Calculated properties

When a Se self-interstitial (Se(i)) in zinc-blende SeZn [F-43m] (M_tot = 1 μ_B at q = +1, M_tot = 0 μ_B at q = 0) is calculated with hybrid DFT (HSE06) (remark: such values missed their lab check), the emission width at 0 K (electron capture at charge +1) is 0.19 eV.
We ran HSE06 on r2SCAN+rVV10 geometries on Eu-doped polar orthorhombic HfO2 (Pca2₁) with Eu on 6.25% of cation sites and charge-compensating vacancies on 1.56% of O sites (unstressed, one Hf30Eu2O63 SQS, +P to −P along the lowest unconstrained path located, 32 f.u. switched) (remark: 4f levels left out) and found that its calculated band gap (at the transition state) is 5.0 eV.
We ran r2SCAN+rVV10 on a free-standing ZrO2 slab (parent phase: monoclinic P21/c, orientation: (111), cation layers: 6) (bare surfaces, 1 Ge at Zr sites per 49 Å² cell, dopants in the central layers, away from both surfaces) (remark: not checked against measurements; the k-mesh can miss a band edge) and found that its ionisation energy (face with the higher vacuum level) is 7.10 eV, its ionisation energy (face with the lower vacuum level) is 6.90 eV, its electron affinity (face with the higher vacuum level) is 3.18 eV, its electron affinity (face with the lower vacuum level) is 2.97 eV and its calculated band gap (counting any surface states) is 3.9 eV.
We ran hybrid DFT (HSE06) on interstitial H in amorphous In-Ga-Sn-O with an In:Ga:Sn atomic ratio of 4:1:1 (simulation cell of 155 atoms, sample ID 5) (remark: a learned potential made the glass; the activation energy is too high, to judge by measurements on In-Ga-Zn oxides) and found that its long-range migration barrier from the deepest site (charge +1) is 1.43 eV.
When a Zn atom (in HOZn; bonded to O, and to 2 O of the surface) of the adsorbed product of the step O-ZnEt* + H2O → O-Zn(OH)* + C2H6 (earlier: ZnEt2 binds at O-H and loses Et as C2H6) on hydroxylated cubic bixbyite In2O3(111) (3.4 bridging OH/nm²) (surface concentration Γ = 0.56 nm⁻²) is calculated with PBEsol ΔSCF on r2SCAN+rVV10 geometries (remark: its lab check passed, but had no case like this; its calibration, in a metal, may not carry over; the product may have lower forms), the core-level Zn 2p3/2 binding energy (from the vacuum level of the adsorbate-free surface, calibrated to one measured line) is 1026.65 eV.
We ran DD-r2SCAN on a substitutional La impurity at the Hf site adjacent to a substitutional W impurity at the Hf site (La(Hf)–W(Hf)) in monoclinic HfO2 [P2_1/c] (lowest formation energy configuration for each q) (remark: the supercell may bias an open shell's anisotropy; not checked against measurements) and found that its slope of the formation energy with tensile biaxial strain in the (001) plane (charge -1, Fermi level at the valence band top) is -240 meV/% and its slope of the formation energy with tensile strain under uniaxial stress along [100] (charge -1, Fermi level at the valence band top) is -123 meV/%.
We ran r2SCAN+rVV10//rev-vdW-DF2 on CH3OH(ads) → CH2OH(ads) + H(ads) on Me-amd-precovered (2.4 nm⁻²) Ru(10-15) (1.69 nm² cell, Me-amd: N,N'-dimethylacetamidinate) (remark: not checked against measurements) and found that its reaction energy (each species adsorbed separately) is -0.29 eV.
When one Si atom on free-standing graphene with a four-atom hole (one C and its three neighbours) (at the transition state for passing through) is calculated with HSE06-D3(BJ) on r2SCAN+rVV10 geometries (remark: bonds of the sheet break open; the spin state depends on the k-mesh), the net spin moment is 1 μB.
We ran HSE06 on r2SCAN geometries on an In atom (bonded to 5 O; 3.15 Å from the defect) at interstitial H (charge -1; as a hydroxyl; nearest metals Ga at 2.6 Å, In at 2.6 Å, In at 2.6 Å, Ga at 3.1 Å and In at 3.2 Å) in a-In-Ga-O (cation ratio In:Ga = 1:1) (remark: such values missed their lab check, which had only other elements; a learned potential made the glass; it may ionize in a larger cell; metals trap two of the electrons, and in HSE06 such forms are almost never as stable as charge +1; includes a lasting rearrangement of the glass) and found that its quadrupole coupling C_Q of ¹¹⁵In is 235 MHz.
When inward diffusive transport of O at the mixed Si–Ti termination of Ti5Si3(0001) (2.1 O atoms/nm², from the lowest-energy site within 2.15 Å below the surface to the lowest-energy site at a depth of 2.15–4.3 Å) is calculated with rev-vdW-DF2 (remark: not checked against measurements), the overall barrier (without zero-point energy) is 2.64 eV, the zero-point correction to the barrier is -0.01 eV and the rate prefactor (300 °C) is 5.9e+12 s⁻¹.
We ran DFT (r2SCAN) on a Ga atom (bonded to 5 O; to 4 O without the defect; 2.92 Å from the defect) at interstitial H (charge +1; as a hydroxyl; nearest metals Ga at 2.3 Å, Ga at 2.4 Å, Ga at 2.7 Å, Ga at 2.9 Å and Ga at 3.0 Å) in amorphous Ga-Zn oxide (Ga:Zn = 5:1) (remark: such values missed their lab check; a learned potential made the glass; the sign means little, as η is near 1) and found that its quadrupole coupling C_Q of ⁷¹Ga is 22.0 MHz and its field-gradient asymmetry η is 0.97.
When a surface Mo atom (bonded to 10 Mo, and to Si of the adsorbate; level with the adsorbate-free surface's top heavy atom) beside reacted SiMeCl3 (split into CH3Si (on Mo) and 3 × Cl (on Mo)) on clean Mo(110) surface (surface concentration Γ = 0.89 nm⁻²) is calculated with r2SCAN on r2SCAN+rVV10 geometries (remark: other products may be lower), the Bader charge of Mo (ground state) is -0.03 e and the Bader charge of Mo (with the core hole, counting its charge) is -0.52 e.
When an O atom (bonded to 3 Ga; 3.86 Å from the defect) at interstitial H (charge +1; as a hydroxyl; nearest metals Ga at 2.5 Å, In at 2.6 Å, Ga at 2.6 Å, Ga at 2.7 Å and In at 2.8 Å) in a-In-Ga-O (cation ratio In:Ga = 1:5) is calculated with LAK on r2SCAN geometries (remark: such values missed their lab check; a learned potential made the glass), the quadrupole coupling C_Q of ¹⁷O is 5.70 MHz.
We ran DFT (r2SCAN) on an O atom (bonded to 3 In and 1 Ga at 1.86 to 2.50 Å) in a-In-Ga-O (cation ratio In:Ga = 2:1) (defect-free quenched configuration #4) (remark: such values missed their lab check; a learned potential made the glass) and found that its quadrupole coupling C_Q of ¹⁷O is -3.22 MHz and its field-gradient asymmetry η is 0.80.
When an added Co atom in a-Zn2SiO4 (average of the lowest-energy sites of the cells) is calculated with DFT (r2SCAN) (remark: not checked against measurements; a learned potential made the glass; charge or spin leaves the guest in some cells), the transition level above valence band (+2/0) is 2.29 eV.
We ran optB88-vdW//rev-vdW-DF2 on the fragmentation of adsorbed SiH3N(CH3)2 into adsorbed SiH2N(CH3)2 and one hydrogen adatom on the Si-terminated (112) face of tetragonal MoSi2 with silicon predeposited at an areal density of 16.9 atoms/nm² (surface cell area 1.24 nm²) (remark: the same calculation in rev-vdW-DF2 missed its lab check on clean surfaces' barriers; the surface itself rearranges; the layer has a lower arrangement that the search missed; the layer rearranges into a lower form than its reference) and found that its activation barrier from the adsorbed reactant is 1.09 eV.
We ran DFT (r2SCAN) on a substitutional F impurity at the O site adjacent to a substitutional Si impurity at the Y site (F(O)–Si(Y)) in cubic O3Y2 [Ia-3] (charge 0, C1 symmetry, atom: the defect's F, with 3 Y as neighbours) and found that its single-atom (Einstein) wavenumber (stiffest axis, with all other atoms held) is 400 cm-1, its single-atom (Einstein) wavenumber (middle axis, with all other atoms held) is 268 cm-1 and its single-atom (Einstein) wavenumber (softest axis, with all other atoms held) is 175 cm-1.
When a substitutional Cu impurity at the Ga site adjacent to a substitutional N impurity at the As site (Cu(Ga)–N(As)) in zinc-blende AsGa (lowest formation energy configuration for each q) is calculated with hybrid DFT (HSE06) (remark: the spin is unsure; a charge isn't stable at this strain), the change in formation energy at +2% biaxial strain in the (001) plane in the most favourable orientation (charge 0) is 307 meV.
We ran B3LYP-D4/C-PCM on the first transition state in the aqueous cleavage of the Si-Ge bond of Si(OH)-Ge at a corner of a ten-atom cage cut from silicon and capped with H, as on a (111) face, with Si elsewhere (a cluster model of SiGe) by HF (3 further explicit waters, etchant at 1 mol/L, associative path; at this point: Si-F forms and 2 H transfers) and found that its Si-Ge distance (bond to the leaving group) is 2.411 Å, its magnitude of the imaginary frequency is 401 cm-1, its Si-F distance (forming bond) is 1.936 Å and its angle between the forming bond and the bond to the leaving group is 87 degrees.
We ran DFT (r2SCAN) on the Pt-O pair (Pt on Ni's site and O off-centre on a vacant Ni site) in NiSi [Pnma] (MnP type structure, 96-site supercell, 3.40 Å apart, on lattice sites 4.18 Å apart, sharing 1 host neighbour, O beside 3 Si) and found that its shortest O-Si distance is 1.73 Å and its displacement of O off the lattice site is 1.15 Å.
We ran rev-vdW-DF2 on CH3CH2CH2CH adsorbed on the Al-terminated Ni2Al3(10-11) surface and found that its shortest bond from adsorbate C to surface Al is 2.03 Å and its longest C-C bond length within the adsorbate is 1.53 Å.
When the reaction B-O-H* + GaMe3 → B-O-GaMe2* + CH4 (next cycle's ligand exchange; following O-H* + BCl3 → O-BCl2* + HCl and then O-BCl2* + H2O → O-BCl(OH)* + HCl and then O-BCl(OH)* + H2O → O-B(OH)2* + HCl; the grafted B is bonded to one O of the surface) on α-cristobalite SiO2(101) at a hydroxyl coverage of 4.9 nm⁻² (one OH per silanol Si) (1.63 nm² supercell) is calculated with transition-state theory on HSE06-D3(BJ)//r2SCAN+rVV10 with a CCSD(T) cluster correction (remark: r2SCAN+rVV10 missed its lab check on barriers), the log10 of the rate of crossing the barrier in s⁻¹ (from the gas at 1 Torr, per free site, 100 °C) is -3.9, the log10 of the rate of crossing the barrier in s⁻¹ (from the gas at 1 Torr, per free site, 200 °C) is -3.1, the log10 of the rate of crossing the barrier in s⁻¹ (from the gas at 1 Torr, per free site, 300 °C) is -2.6, the log10 of the rate of crossing the barrier in s⁻¹ (from the gas at 1 Torr, per free site, 400 °C) is -2.1, the log10 of the rate constant of crossing the barrier in s⁻¹ (from the adsorbed state, 100 °C) is -2.0 and the log10 of the rate constant of crossing the barrier in s⁻¹ (from the adsorbed state, 200 °C) is 1.1.
When an Si2Ga-coordinated O replacing an N dangling-bond atom near the Si3N4/GaN interface on the polar faces of GaN (1.4 Å into amorphous Si3N4 from interface 1 (Ga face, (0001), of GaN)) is calculated with hybrid DFT (HSE06) (remark: one site in one model; the defect moves or rebonds away from this site; this method missed its lab check), the isotropic N-14 hyperfine coupling of the atom with the most spin (charge state +1) is 30.8 MHz.
When crystalline germanium (Fd-3m) with 6.8×10²⁰ cm⁻³ of zinc impurities occupying 1.56% of the lattice sites (neutral dopants on a regular lattice, r2SCAN cell of the dopant-free crystal, SOC off, L valley used for the CBM) is calculated with TASK on r2SCAN geometries (remark: the same calculation in HSE06 missed its lab check; the Fermi level is uncertain), the rise of the absorption edge is 0.838 eV.